formula  symmetry  system  method  remark  result
polar orthorhombic (Pca21) HfO2 with Al on 12.5% of the cation sites and compensating vacancies on 3.12% of the O sites  -  (111) film at 0% biaxial strain, one quasi-random Hf28Al4O62 cell, single domain, axis 1 the long one and 3 along the polarization as counted from fluorite  DFT-r2SCAN  not checked against measurements; a more distorted form of the stress-free polar phase is lower  e33 -2.56 C/m²; e31 -2.41 C/m²; e32 -1.46 C/m²; e15 -0.07 C/m²; e24 0.45 C/m²
orthorhombic Si₂N₂O  Cmc2₁, #36  V_O–Hᵢ complex, charge -1, C1 symmetry, local vibrational mode: the 2nd highest of 2, in a phonon gap  HSE06 at r2SCAN's lattice  its lab check passed, but had no case like this  harmonic frequency ω 829 cm^-1
XeF₂ adsorbed on the clean RuAl(110) surface  -  coverage 1.00 per nm², reacted: split into Xe (on Ru), F (on Al) and F (on Al and Ru), 2 Xe-F bonds opened  vdW-DF2  the same calculation in r2SCAN+rVV10 missed its lab check  ΔE_ads, reactive, from the gas phase (exothermic < 0) -6.15 eV
AlN(101̄0) surface with each top-layer Al capped by one OH and each top-layer N by one H  -  band of the N-H stretch of weakly hydrogen-bonded NH bonded to three Al (6 modes per cell), cell area 0.9 nm²  DFT-PBEsol  -  intensity-weighted band center in the harmonic approximation 3208 cm^-1
diamond cubic Si  Fd3̄m, #227  N_Si defect, defect charge +1, concentration 1e20 cm⁻³, carrier-phonon scattering not included  r2SCAN + T-matrix and Boltzmann transport  this method missed its lab check on dopants that give free carriers  mean phonon scattering rate at 1 THz due solely to defect-induced IFC changes 0.0080 ns⁻¹; mean phonon scattering rate at 1.5 THz due solely to defect-induced IFC changes 0.048 ns⁻¹; mean phonon scattering rate at 2 THz due solely to defect-induced IFC changes 0.19 ns⁻¹; mean phonon scattering rate at 3 THz due solely to defect-induced IFC changes 2.4 ns⁻¹; mean phonon scattering rate at 4 THz due solely to defect-induced IFC changes 25 ns⁻¹; mean phonon scattering rate at 6 THz due solely to defect-induced IFC changes 68 ns⁻¹
amorphous Si3N4 with 4.3 NH2 and 4.3 NH per nm²  -  reaction N-H* + MoO2Cl2 → N-MoO2Cl* + HCl at a full inhibitor layer of 1,2,4-triazole (bound by triazole + NH2* → C2H2N3* + NH3; 3.4 per nm²), less one molecule per cell,, 1.16 nm² cell, gas at 10 Pa  transition-state theory on optB88-vdW//r2SCAN+rVV10  not checked against measurements; its edge-sharing tetrahedra may be unusually reactive; one patch of a glass that a learned potential made; the slab has a lower form; with estimated vibrations  common logarithm of the net per-site reaction rate in s⁻¹ at 250 °C, competition from other reactions ignored -3.4; common logarithm of the net per-site reaction rate in s⁻¹ at 400 °C, competition from other reactions ignored -2.6; common logarithm of the net per-site reaction rate in s⁻¹ at 550 °C, competition from other reactions ignored -2.3
w-CoO(0001) with a bridging OH density of 5.7 × 10¹⁴ cm⁻² (Co native oxide model)  -  reaction [C4H9S]* + HfCl4 → Cl* + [C4H9S]HfCl3 at a full inhibitor layer of butanethiol (bound by BuSH + OH* → C4H9S* + H2O; 5.7 per nm²), less one molecule per cell,, A = 1.40 nm², P = 10 Pa  transition-state theory on optB88-vdW//r2SCAN+rVV10  not checked against measurements; from a constrained structure, not a true saddle; the constraint may raise the top; the products lie above the transition state; this method nearly closes the oxide's gap; with estimated vibrations  common logarithm of the net per-site reaction rate in s⁻¹ at 150 °C, competition from other reactions ignored -10.2; common logarithm of the net per-site reaction rate in s⁻¹ at 250 °C, competition from other reactions ignored -7.1; common logarithm of the net per-site reaction rate in s⁻¹ at 350 °C, competition from other reactions ignored -5.1
GaN(0001), with OH on three in four of the top Ga atoms and H2O on the rest  -  etch step *Ga + *OH + HF(g) → *Ga-F + H2O(g) (HF turning OH into H2O), 1.05 nm² cell  r2SCAN+rVV10  the polar slab has an unscreened field; the saddle covers only a later part of the step; the surface is metastable, as it has a lower form  Bader charge of the reacting O at the TS -1.28 e; Bader charge of the reacting F at the TS -0.82 e; Bader charge of the reacting H at the TS 0.67 e
In-substituted wurtzite GaN (8.33% cation-site substitution)  -  (0001) film, biaxial strain ε = -1%, one quasi-random cation arrangement in a Ga₄₄In₄N₄₈ cell  DFT (LDA)  not checked against measurements  low-frequency dielectric constant for E ⊥ c, clamped cell 9.74; ε_33^S (static) 10.91
a-InZnO (In:Zn = 2:1)  -  O atom (bonded to 2 In and 2 Zn; 3.55 Å from the defect) at an O vacancy holding one H (charge +1; as H on metal; the missing O was bonded to 2 In and 2 Zn; nearest metals In at 2.1 Å, Zn at 2.2 Å, Zn at 2.6 Å, In at 2.6 Å and Zn at 3.3 Å)  DFT-r2SCAN  not checked against measurements; a learned potential made the glass; without the cell's charged background, about 0.2 eV higher per unit of positive charge; with the core hole its sign may differ  O 1s binding energy shift without final-state effects, relative to the O average in the defect-free film -0.20 eV; O 1s binding energy shift in the initial-state approximation, relative to the same atom without the defect 0.17 eV
gaseous GaMe2(SiCl3)⁺  -  doublet, cation of: dimethyl(trichlorosilyl)gallium  ωB97X-D3(BJ)  -  zero-point vibrational energy (ZPVE) 2.134 eV
cubic CoSi₂  Fm3̄m, #225  Mg_Co defect  r2SCAN + defect scattering theory  not checked against measurements  Δρ_0/c in the dilute limit 12.4 μΩ cm per at.%
clean Mo(110) surface  -  reaction NH3 → NH2* + H*, 1.12 nm² supercell  rev-vdW-DF2//r2SCAN+rVV10  not checked against measurements  reaction energy to the adsorbed products relative to the separated reactants (annealed surface) -1.98 eV
α-In₂Se₃ bilayer with inward-facing fourfold-coordinated sides along the AcBbA BcCaB → AcBbA CaAbC sliding path  -  1 GPa out-of-plane compression, bottom-to-top site notation, anions capitalized  DFT (LDA)  not checked against measurements; a layer's own planes slip at some shifts, so it may keep its form only by symmetry  FK-model line energy of a shear stacking boundary 0.808 eV/nm; tensile DW energy (FK model) 1.504 eV/nm; tensile DW width (FK model) 4.87 nm
single Mo adatom on the Ta(110) surface alloy with 25 at.% Ru in the outermost layer  -  -  transition-state theory on PBEsol with r2SCAN+rVV10's prefactor  not checked against measurements; the added element's arrangement is assumed; the prefactor is assumed, and may be tenfold off  adatom-surface atom exchange rate per path at 25 °C 1.4e-07 s⁻¹; adatom-surface atom exchange rate per path at 100 °C 0.0012 s⁻¹; adatom-surface atom exchange rate per path at 250 °C 38 s⁻¹; adatom-surface atom exchange rate per path at 400 °C 12000 s⁻¹
SiFCH₃* -> SiCH₃* + F* on IrSi(011) with Si termination, in the b < a < c setting  -  -  r2SCAN+rVV10//rev-vdW-DF2  the same calculation in rev-vdW-DF2 missed its lab check  energy barrier for the surface reaction from the adsorbed initial state 0.48 eV
cubic GaAs  F4̄3m, #216  N on As's site at the antiphase boundary on (110), boundary with a lateral offset from the ideal structure, 0 charge state, energy at its bulk site set to zero  PBEsol on rescaled r2SCAN geometries (VASP)  not checked against measurements; the reference site may not be converged  relative energy of the site adjacent to 1 As and 3 Ga atoms at a distance of 1.1 Å from the middle of the fault 0.330 eV; E_seg (3.0 Å from the fault midplane, coordinated by 4 Ga) -0.182 eV
bare TiN(100) surface  -  reaction Mo(NtBu)2(NMe2)2 → Mo(NtBu)2(NMe2)* + NMe2* (Mo(NtBu)2(NMe2)2 = bis(tert-butylimido)bis(dimethylamido)molybdenum) at a full inhibitor layer of pyridine (bound by pyridine → C5H4N* + ½ H2; 4.5 per nm²), 1.78 nm² supercell  r2SCAN+rVV10  not checked against measurements; a structure isn't fully relaxed; from a constrained structure, not a true saddle  transition-state energy relative to the separated reactants 3.32 eV; ΔE‡ (from the adsorbed state) 4.03 eV; TS energy on the inhibited surface relative to that on the uninhibited surface, each at its best site 6.34 eV
amorphous hydrogenated silicon carbonitride (a-SiCN:H) containing 21 at.% hydrogen (Si₄₆N₃₂C₂₆H₂₈ model)  -  reaction Si-H + H2O → Si-OH + H2 of one molecule with one Si-H bond, at one 1.49 Å bond picked as typical, with the attacked Si bonded to 1 H, 1 N and 2 C, and the leaving H to 1 Si, with the molecule beside it, before it reacts  r2SCAN+rVV10  the glass is a bond-switching model; other bonds change too  net Bader charge of the silicon atom under attack 2.84 e; net atomic charge of the leaving H from Bader analysis -0.68 e; AIM charge on the oxygen atom from the reactant molecule -1.30 e; Bader charge of the transferred hydrogen 0.63 e
interstitial H near the interface of SiO2 on 4H-SiC(1-100)  -  0.9 Å into the amorphous SiO2 from interface 1, bonded to 1 O at charge +1, bonded to 1 O at charge -1  DFT-HSE06  one site in one model; the H stays a proton, with its electrons on the stack's own atoms  total spin magnetisation in charge state 0 1 μB; shortest bond length of the H atom, to O, charge state 0 0.971 Å; IAO charge on the hydrogen atom (q = 0) 0.38 e; largest local magnetic moment by Hirshfeld analysis, on C, charge state 0 0.56 μB
F impurity at the Sigma 11 (113) symmetric tilt boundary about [11̄0] in fcc Ir  -  substituted for Ir where the boundary is most open, one solute atom per 0.86 nm² of grain boundary  DFT-r2SCAN  this method missed its lab check  impurity segregation energy with respect to the substitutional position in bulk Ir (negative = attractive) -0.85 eV
zircon-type HfSiO₄  -  Si_Hf defect, charge 0, Cs symmetry, local vibrational mode: the 3rd highest of 4, mostly of atoms other than the defect's Si, in a phonon gap  DFT-r2SCAN  its lab check passed, but had no case like this; the structure may be metastable in r2SCAN  harmonic frequency ω 784 cm^-1; harmonic vibrational frequency with ¹⁸O substituted for ¹⁶O at an O site 1.79 Å from the defect Si atom 769 cm^-1
alpha-quartz SiO₂  P3₂21, #154  Mg_Si–P_Si complex, defect charge 0, electron spin 1/2, point symmetry ~C1  DD-PBE0 on HSE06 geometries  HSE06, which gave the structure, may spread the hole too far  total spin population on the Mg atoms -0.01 electrons; total spin population on the O atoms 1.01 electrons; total spin population on the P atoms 0.00 electrons; total spin population on the Si atoms -0.01 electrons
gas-phase dissociative electron attachment e⁻ + La(vinyl)Cl2 → La(vinyl)Cl⁻ (rearranged) + Cl  -  -  CCSD(T)//ωB97X-D3(BJ)  not checked against measurements; spin-contaminated  thermodynamic energy threshold E_thr at 0 K 4.36 eV
ionizing electron collision that splits a free RhI molecule to give I + Rh⁺ + 2e  -  -  ωB97M-V//ωB97X-D3(BJ)  not checked against measurements; includes a large, rough spin-orbit shift; an atom's spin-orbit lowering may be too small  thermodynamic energy threshold E_thr at 0 K 9.85 eV
bare m-HfO₂(1̄11) surface  -  ligand transfer O* + SOCl2 → O-SOCl* + Cl*, which hands Cl to a top Hf atom (originally bonded to 6 O), 1.31 nm² surface cell  RPBE//r2SCAN+rVV10  not checked against measurements; a higher saddle may lie on the way; the ligand ends on another atom; the saddle covers only a later part of the step  ΔE‡ relative to the adsorbed state 0.13 eV; transition-state energy relative to the separated reactants 0.27 eV; largest cumulative energy rise between any state and a later one on the reaction pathway 0.27 eV
clean Ru(0001) surface  -  reaction CCTBA → Co2(CO)6* + C6H10* (CCTBA = dicobalt hexacarbonyl tert-butylacetylene), 1.01 nm² supercell  optB88-vdW//r2SCAN+rVV10  r2SCAN+rVV10 missed its lab check on barriers; a higher saddle may lie on the way; crowded by its periodic images; the adsorbed molecule has a nearly broken bond; the saddle covers only part of the step; the saddle may be that of another motion  ΔE‡ (from the adsorbed state) 0.54 eV
gaseous GeH2(OMe)2  -  name: dimethoxygermane  ωB97M-V//ωB97X-D3(BJ)  -  cation relaxation energy (E_relaxed − E_neutral geometry) -0.70 eV
amorphous Ta₂O₅ surface bearing 4.7 OH groups per nm²  -  reaction O-H* + Si(nPr)(OMe)3 → O-Si(nPr)(OMe)2* + MeOH (Si(nPr)(OMe)3 = trimethoxy(propyl)silane), A = 1.27 nm², P = 10 Pa  transition-state theory on ωB97M-V//r2SCAN+rVV10  r2SCAN+rVV10 missed its lab check on sticking probabilities; one patch of a glass that a learned potential made; the saddle may be that of another motion; the slab has a lower form  Arrhenius activation energy for reaction from the adsorbed state (250 °C) 1.28 eV; common logarithm of the forward reaction rate coefficient (per second, from the adsorbed state) at 250 °C 0.7; log10 of the reaction probability at 250 °C -5.2
amorphous 2:1:1 indium-gallium-zinc oxide  -  O atom (bonded to 2 In, 1 Ga and 1 Zn; 2.83 Å from the defect) at interstitial H (charge -1; as H on metal; nearest metals Zn at 1.6 Å, In at 1.8 Å, In at 3.2 Å, In at 3.4 Å and Ga at 3.5 Å)  LAK on r2SCAN geometries  such values missed their lab check; a learned potential made the glass; usually not the lowest form at this charge; includes a lasting rearrangement of the glass; the sign means little, as η is near 1  nuclear quadrupole coupling constant C_Q of ¹⁷O 2.84 MHz
amorphous InGaZnO₄ bearing 6.9 OH groups per square nanometer  -  C atom (bonded to H and 2 C) of intact adsorbed hexafluoroacetylacetone (enol), 0.86 nm⁻² coverage  HSE06 ΔSCF on r2SCAN+rVV10 geometries  its lab check passed, but had no case like this; one small patch, and a learned potential made the glass; the surface is metastable, as it has a lower form; at best metastable, as a reacted form is lower; a bond of the surface opens  C 1s binding energy (referenced to the vacuum level of the adsorbate-free surface, calibrated to one measured line) 289.67 eV
β-Ga₂O₃  C2/m, #12  Mg_Ga defect, defect charge +1, spin quantum number 1, Ga lattice site coordinated to 6 O, ⟨d⟩ = 2.00 Å, point symmetry approx. C1  r2SCAN on HSE06 geometries  -  total spin population on the Ga atoms -0.05 electrons; total spin population on the Mg atoms -0.01 electrons; total spin population on the O atoms 2.06 electrons